{"compound": "LiRbS", "space_group": "P42/mmc", "method": "PBEsol+D3", "enthalpy of formation [eV/atom]": -1.05}
{"compound": "In3SbS3", "space_group": "Cm", "method": "r2SCAN+SOC", "remark": "doubtful: it includes the strain energy of another functional's geometry", "enthalpy of formation [eV/atom]": -0.54}
{"compound": "cubic Ga2Ir", "space_group": "Fm-3m", "method": "DFT (PBEsol)", "enthalpy of formation [eV/atom]": -0.36}
{"compound": "trigonal CaF6InNa", "space_group": "P3", "method": "SevenNet-0 (machine-learned potential)", "enthalpy of formation [eV/atom]": -2.99}
{"compound": "rhombohedral Ba2BiO6Os", "space_group": "R-3", "method": "hybrid DFT (HSE06)", "remark": "not the ground state", "enthalpy of formation [eV/atom]": -1.86}
{"compound": "monoclinic AuCsRbSb", "space_group": "P21/m", "method": "SCAN+rVV10", "enthalpy of formation [eV/atom]": -0.64}
{"compound": "Ag2GaBSe3S", "space_group": "P1", "method": "r2SCAN+D3(BJ)", "enthalpy of formation [eV/atom]": -0.38}
{"compound": "KHBr2", "space_group": "R-3m", "method": "DFT (r2SCAN)", "enthalpy of formation [eV/atom]": -1.20}
{"compound": "orthorhombic CNNb2Ta2", "space_group": "Imm2", "method": "PET-OMat-S (machine-learned potential)", "enthalpy of formation [eV/atom]": -0.64}
{"compound": "rhombohedral AuPSr2", "space_group": "R-3m", "method": "PET-OMAD-S (machine-learned potential)", "enthalpy of formation [eV/atom]": -0.83}
{"compound": "tetragonal GaInLa2", "space_group": "P4/mmm", "method": "PET-MAD-S 1.6 (machine-learned potential)", "enthalpy of formation [eV/atom]": -0.61}
{"compound": "cubic AlHfRhRu", "space_group": "F-43m", "method": "hybrid DFT (HSE06)", "remark": "doubtful: it includes the strain energy of another functional's geometry", "enthalpy of formation [eV/atom]": -1.24}
{"compound": "titanite-type AlCaO5Ta", "method": "WC", "remark": "doubtful: it includes the strain energy of another functional's geometry", "enthalpy of formation [eV/atom]": -3.08}
{"compound": "monoclinic Ag4CsKRb2Te4", "space_group": "C2/m", "method": "vdW-DF3-opt1", "remark": "doubtful: it includes the strain energy of another functional's geometry", "enthalpy of formation [eV/atom]": -0.65}
{"compound": "Lu2Zn2Al4SiGe", "space_group": "Amm2", "method": "hybrid DFT (HSE06)", "enthalpy of formation [eV/atom]": -0.28}
{"compound": "rhombohedral Li2NbSe6Ta", "space_group": "R3", "method": "DFT (PBEsol)", "enthalpy of formation [eV/atom]": -0.77}